At the DFT (PBEsol) level, the Ti3W (0 0 1) surface (space group Cmcm, no. 63) (6.6 Å film) shows a DOS within ~0.2 eV of EF of 1.631 states/eV per atom. At the HSE06 hybrid DFT level, CaScSe2 (space group P4/nmm) shows a DOS within ~0.2 eV of EF of 0.274 states/eV per atom. At the optB88-vdW level, the ordered Ta0.5Nb0.5Au (0 1 0) surface (space group Cmm2, no. 35) (4.2 Å film) shows a DOS within ~0.2 eV of EF of 0.668 states/eV per atom. At the r2SCAN meta-GGA level, the Ti2CSb (10-10) surface (space group P63/mmc, no. 194) (11.1 Å film) shows a DOS within ~0.2 eV of EF of 0.782 states/eV per atom. According to r2SCAN meta-GGA, a (10-10) film of Sc6MnAs2 (about 12 Å thick (on the ordered crystal's own axes), with Hf for the outermost Sc) has a DOS within ~0.2 eV of EF of 0.561 states/eV per atom, a spin polarization around the Fermi energy of 15.27 % and a maximum local spin moment of 2.585 Bohr magnetons. At the DFT (PBEsol) level, the Cr2Pt6B (1 1 1) surface (space group Fm-3m, no. 225) (9.2 Å film) shows a DOS within ~0.2 eV of EF of 1.030 states/eV per atom, a spin polarization around the Fermi energy of 64.89 % and a maximum local spin moment of 3.375 Bohr magnetons. At the HSEsol level, the PtSbSe (0 1 0) surface (space group Pmn21, no. 31) (5.2 Å film) (remark: doubtful) shows a DOS within ~0.2 eV of EF of 0.334 states/eV per atom. At the BEEF-vdW level, the MgScHf (1 0 0) surface (space group P4/nmm, no. 129) (9.5 Å film) shows a DOS within ~0.2 eV of EF of 1.248 states/eV per atom. According to HSE06 hybrid DFT, Ba2Ag (space group P-3m1, no. 164) has a DOS within ~0.2 eV of EF of 0.961 states/eV per atom. According to DFT-LDA, the (11-20) surface of HfTa2NbC4 (space group R3m) (4.8 Å film) has a DOS within ~0.2 eV of EF of 0.632 states/eV per atom. At the DFT (PBEsol) level, CoNi4Cu (space group P4/mmm, no. 123) shows a DOS within ~0.2 eV of EF of 1.238 states/eV per atom, a spin polarization around the Fermi energy of -64.80 %, a VRH shear modulus G of 100.6 GPa, a VRH-averaged elastic modulus E of 262.0 GPa, an elastic stiffness c11 of 391.9 GPa and an elastic stiffness c12 of 93.04 GPa. At the r2SCAN meta-GGA level, the (001) surface of ZrCo4Ge6 (space group I-42m) (8.5 Å film) shows a DOS within ~0.2 eV of EF of 0.503 states/eV per atom. At the DFT (PBEsol) level, a (001) film of Ir6NiGa5 (about 13 Å thick ({110} on the underlying cubic axes), with Al for the outermost Ga) shows a DOS within ~0.2 eV of EF of 0.644 states/eV per atom, a spin polarization around the Fermi energy of -8.45 % and a maximum local spin moment of 0.370 Bohr magnetons. According to HISS, the Pd3Ge (0 1 0) surface (space group Pnma, no. 62) (3.9 Å film) has a DOS within ~0.2 eV of EF of 0.327 states/eV per atom. According to HISS, SrNi2Si2 (space group I4/mmm) has a DOS within ~0.2 eV of EF of 0.426 states/eV per atom. According to optB88-vdW, the PtGe2 (1 1 0) surface (space group Fm-3m, no. 225) (10.6 Å film) has a DOS within ~0.2 eV of EF of 0.445 states/eV per atom. At the HISS level, a (110) film of HfTiMnRh (about 9 Å thick, with Re for the outermost Mn) shows a DOS within ~0.2 eV of EF of 0.378 states/eV per atom. According to r2SCAN meta-GGA, the La4AgZn2Al (10-10) surface (space group R-3m, no. 166) (4.6 Å film) has a DOS within ~0.2 eV of EF of 1.147 states/eV per atom. According to DFT-LDA, Y2PtSi (space group Amm2, no. 38) has a DOS within ~0.2 eV of EF of 0.662 states/eV per atom and a mean Fermi speed of 3.023 10⁵ m/s. According to r2SCAN meta-GGA, the Ca2AuGa (1 1 0) surface (space group P4/mmm, no. 123) (10.1 Å film) has a DOS within ~0.2 eV of EF of 0.584 states/eV per atom. At the BEEF-vdW level, a slab model of the (11-20) surface of RuCu (about 8 Å thick) shows a DOS within ~0.2 eV of EF of 1.333 states/eV per atom. According to r2SCAN meta-GGA, the MgYAl (10-10) surface (space group P63/mmc, no. 194) (4.4 Å film) has a DOS within ~0.2 eV of EF of 1.015 states/eV per atom. At the r2SCAN+rVV10 level, the (110) surface of Co2ZnGe (space group P4/mmm) (6.0 Å film) shows a DOS within ~0.2 eV of EF of 0.856 states/eV per atom. According to HSE06 hybrid DFT, the fluorite-type PtIn2 (3 1 1) surface (5.8 Å film) has a DOS within ~0.2 eV of EF of 0.534 states/eV per atom.